Calculated properties

According to MS2, a sheet of BiSbSe₃ (bilayer, 180° twist, Se on top of Sb) (remark: doubtful) has an EA of 4.94 eV.

At the PBEsol level, La2AlGaO6 (P4/mmm) (2 + 2 superlattice) shows an enthalpy of formation of -3.10 eV atom⁻¹.

According to PBE, Cu2TaNbO6 (R-3) (1 + 1 superlattice) (remark: doubtful) has a hole effective mass (harmonic mean over directions) of 2.874 m₀.

At the HSE06 level, a sheet of WS₂ shows an ionization potential (IP) of 6.06 eV.